Simulation summary

Formula, Space group, Method, m_e* [m_e]
MgLi2SiS4, I-42m, SCAN, 0.54